DFT results

## amorphous SiO2 (OH/Si = 1/6, modeled as Si36O75H6), one Ar atom, at one cell's lowest site, centred 3.38 Å from the nearest atom of the undisturbed glass, closest contact Ar to O 3.40 Å
PBE0-D3(BJ) on r2SCAN+rVV10 geometries results
remark: not checked against measurements; the glass is a bond-switching model
insertion energy (from the gas phase, negative when bound): -0.27 eV

## wurtzite AlN alloyed with Mg and Hf at 16.7% and 16.7% of the cation sites, respectively, (0001) film at -2% biaxial strain, one quasi-random Al32Mg8Hf8N48 cell
DFT-PBEsol results
remark: not checked against measurements
ε_⊥^S (static, E ⊥ c): 9.33
c-axis static dielectric constant, strain-clamped: 11.69

## gaseous Cu(acac)(N2)⁻, doublet, anion of: (acetylacetonato)(dinitrogen)copper
ωB97X-D3(BJ) results
remark: the ion is at best metastable
zero-point energy correction: 3.206 eV

## amorphous In-Zn-O with In:Zn = 1:2, Zn atom (bonded to 3 O; to 4 O without the defect; 2.56 Å from the defect) at an O vacancy (charge 0; the missing O was bonded to 1 In and 3 Zn; nearest metals In at 1.9 Å, Zn at 2.0 Å, Zn at 2.5 Å, Zn at 2.6 Å and Zn at 3.3 Å)
HSE06 on r2SCAN geometries results
remark: such values missed their lab check; a learned potential made the glass; the structure isn't a minimum in HSE06; includes a lasting rearrangement of the glass
⁶⁷Zn quadrupole coupling C_Q (eQV_zz/h): 56.0 MHz

## an extra W atom in amorphous WN, relaxed from the largest voids, mean over sites
DFT (r2SCAN) results
remark: this method missed its lab check; a learned potential made the glass; single hops understate the barrier to diffusion
migration barrier of the lowest-energy single hop, relative to its starting site: 1.55 eV
solution energy at the transition state of the lowest-barrier hop (bulk W reference): 2.24 eV

## copper dialuminide (I4/mcm, #140), Ti at the Cu position
RPBE results
remark: not checked against measurements
E_f − E_f,min for Ti sites, Cu-rich limit bounded by zero native defect formation energy: 1.71 eV
E_f − E_f,min for Ti sites, Al-rich limit bounded by zero native defect formation energy: 0.58 eV
ΔE_f relative to the most stable Ti site (midpoint chemical potentials): 1.15 eV

## reaction cod* + O* → cyclo[CCH2CH2CHCHCH2CH2CH]* + OH* on Rh(211), cod: 1,5-cyclooctadiene
harmonic transition-state theory on optB88-vdW//rev-vdW-DF2 results
remark: the same calculation in rev-vdW-DF2 missed its lab check on barriers
lg(k_f/s⁻¹) at 200 °C, site-normalised, unit coverages: 1.9
lg(k_f/s⁻¹) at 300 °C, site-normalised, unit coverages: 3.8
lg(k_f/s⁻¹) at 400 °C, site-normalised, unit coverages: 5.2
log10 of the reverse rate coefficient in s⁻¹ per surface site at 300 °C, for unit coverages of the reacting species: 1.7

## Y on Mo's site in free-standing monolayer 2H-MoS2
r2SCAN+rVV10 results
remark: a lower bound, as the guest's own compounds aren't counted; not checked against measurements
E_f(q = 0), Mo-rich, μ_Y = μ(hcp Y): 0.93 eV
E_f(q = 0), S-rich, μ_Y = μ(hcp Y): -1.85 eV

## Al(dmap)(CH3) adsorbed on Al/Ni-terminated NiAl(110), dmap: 1-dimethylamino-2-propoxide
rev-vdW-DF2 results
nearest surface Ni distance from adsorbate Al: 2.37 angstrom
shortest bond from adsorbate Al to surface Al: 2.88 angstrom
nearest surface Al distance from adsorbate O: 1.94 angstrom
intramolecular Al–C bond length of the adsorbed species: 1.99 angstrom
r_max(C–C), adsorbate-internal bonds: 1.53 angstrom
intramolecular Al–O bond length of the adsorbed species: 1.86 angstrom

## amorphous In2O3, O atom (bonded to 4 In at 2.10 to 2.23 Å) (the higher in coupling of 2 such), defect-free, quenched sample 2
DFT (r2SCAN) results
remark: such values missed their lab check; a learned potential made the glass
¹⁷O QCC (C_Q): 2.33 MHz
electric field gradient asymmetry parameter: 0.62

## gas-phase ion-pair formation e⁻ + TaCl4(OPh) → TaCl3(OPh)⁺ + Cl⁻ + e⁻
ωB97M-V//ωB97X-D3(BJ) results
remark: not checked against measurements
0 K thermochemical limit for the reaction: 6.73 eV

## H3PO4-assisted hydrolysis of the Si–O bond in the silicon oxynitride cluster model Si(NH2)2(OH)-OSiH3 in aqueous solution, 3 further explicit waters, etchant at 1 mol/L, associative path
ωB97M-V/C-PCM//B3LYP-D4 results
remark: this method missed its lab check; in ωB97M-V/SMD it lies below a neighboring minimum, so is no barrier from that side
ΔG_TS4 relative to the sum of the isolated reactants (H transfer, T = 25 °C): -42.5 kJ/mol
Gibbs energy of the seventh transition state relative to the separated reactants (H transfer, 25 °C): -23.7 kJ/mol
Gibbs energy of the eighth transition state relative to the separated reactants (H transfer, 25 °C): -18.0 kJ/mol

## amorphous InGaZnO4 (a-InGaZnO4), O atom (neighbours Ga at 1.90 Å (which has 4 O), In at 2.12 Å (5 O), In at 2.30 Å (5 O), In at 2.59 Å (6 O); 3.93 Å from the defect) at an O vacancy (charge +2; the missing O was bonded to 1 In, 1 Ga and 1 Zn; nearest metals In at 2.2 Å, Ga at 2.4 Å, Zn at 2.7 Å, Zn at 2.8 Å and In at 3.2 Å)
r2SCAN with half a core hole results
remark: such values missed their lab check; a learned potential made the glass
O K-edge absorption onset shift relative to the same atom without the defect: 0.24 eV
O K-edge XAS centroid shift vs. the same atom in the defect-free structure: -0.77 eV

## gas-phase proton-transfer reaction TaF5 + CH3OH → Ta(CH3O)F4 + HF
transition-state theory with Eckart tunneling on ωB97M-V//ωB97X-D3(BJ) results
remark: this method missed its lab check on rates; overstated, as the saddle lies below the reactants
decadic logarithm of the reaction rate constant in cm³ per molecule per second at 100 °C in the high-pressure limit: -12.8
decadic logarithm of the reaction rate constant in cm³ per molecule per second at 200 °C in the high-pressure limit: -13.0
decadic logarithm of the reaction rate constant in cm³ per molecule per second at 300 °C in the high-pressure limit: -13.1
decadic logarithm of the reaction rate constant in cm³ per molecule per second at 400 °C in the high-pressure limit: -13.2

## gaseous Co(MeCp), name: (methylcyclopentadienyl)cobalt
ωB97M-V//ωB97X-D3(BJ) results
Co 4s component of the MO hosting the attached electron after geometry relaxation of the anion: 72 %
weight of the relaxed anion's excess-electron orbital outside the span of the occupied free-atom shells: 25 %
√⟨r²⟩ of the excess-electron orbital at the anion's equilibrium structure: 2.4 angstrom

## a free-standing (-101) film of 8 cation layers cut from monoclinic (P21/c) HfO2, with 1 HCl taken up on each face per 35 Å² cell
r2SCAN on r2SCAN+rVV10 geometries results
remark: not checked against measurements
surface energy (mean of both faces, relative to the crystal and free HCl at 0 K): 0.52 J/m2
relative energy (references: bulk monoclinic P21/c and free HCl, 0 K): 141.1 meV per cation
ΔE per adsorbed HCl with respect to the clean film (negative when adsorption is favored): -2.369 eV

## β-ZrF4(100) with one ZrF4 adunit, reaction Zr(CH3)2* + F* + CH4(g) → Zr(CH3)3* + HF(g) at the added Zr atom (originally bonded to 6 F), 1.54 nm² cell
r2SCAN+rVV10 results
remark: not checked against measurements
reaction energy of the ligand uptake step: 2.90 eV

## ferromagnetic Co(0001) with one Co atom at a depth of 1.9 Å replaced by Ru
rev-vdW-DF2 results
remark: this method missed its lab check on pure metals
substitution energy of Ru for Co relative to solid Ru and ferromagnetic bulk Co: 0.86 eV
energy of segregation from the corresponding site 4.0 Å deep to this site (negative if favorable): 0.08 eV

## amorphous Ga-Zn oxide (Ga:Zn = 5:1), Ga atom (neighbours O at 1.88, 1.88 and 1.89 Å; nearest metal Ga at 2.80 Å; 2.16 Å from the defect) with the most spin in its sphere at an O vacancy holding one H (charge 0; as H on metal; the missing O was bonded to 3 Ga; nearest metals Ga at 1.7 Å, Ga at 2.2 Å, Ga at 2.4 Å, Ga at 3.1 Å and Zn at 3.5 Å)
DFT (r2SCAN) results
remark: a learned potential made the glass; this form is never the stable one in HSE06
N_s↑ − N_s↓ in the atom's PAW sphere: 0.191 electrons
l = 1 projected spin population in the atom's PAW augmentation sphere: 0.128 electrons
d-projected spin population within the atomic PAW sphere: 0.003 electrons

## gas-phase reaction between Zn(C2H5)2 and CH3 yielding Zn(CH3CH)(C2H5) and CH4 by abstraction
r2SCAN-D4//ωB97X-D3(BJ) results
remark: the same calculation in ωB97M-V missed its lab check on activation energies
activation enthalpy ΔH‡ at 298 K for the doublet pathway from isolated reactants: 25.4 kJ/mol

## SiH2/MoSi2(10-11) (hexagonal phase, Si termination)
optB88-vdW//rev-vdW-DF2 results
remark: the same calculation in rev-vdW-DF2 missed its lab check; some starts fell apart, so it may be short-lived
formation energy ΔE_f with respect to gaseous SiH4 and H2: -0.61 eV

## alpha-Si3N4 (P31c), Bi on Si's site, on the 6c site with 4 N neighbours at a mean 1.74 Å
DD-RSH-CAM results
remark: a further charge may be stable; the carriers may be the host's own; a charge may not be stable; this method missed its lab check
lowest stable defect charge state: -5 e

## single H atom inserted into amorphous MoN, in one cell, at the highest saddle of the easiest endless path, with nearby atoms N 1.39, Mo 1.91, Mo 1.91 Å away, without zero-point energy
RPBE on rescaled r2SCAN geometries results
remark: not checked against measurements; an unconverged hop may be higher; for H in metallic glasses such barriers are mostly above the measured ones; a learned potential made the glass
energy barrier to permeation per permeating atom measured from gas-phase H2: 0.98 eV
diffusion activation energy E_D: 1.18 eV

## N2 as a molecular interstitial in an amorphous oxide with cation composition Ga:Zn = 1:1, at a site beside a void where it rests at charge 0 as an N2 molecule, with N bonded to no metal, and N bonded to no metal, Fermi level at the conduction band minimum, against N2 gas
DD-PBE0 results
remark: a learned potential made the glass; not checked against measurements; without dispersion; one site in one model
charged-state formation energy (q = 0): 0.99 eV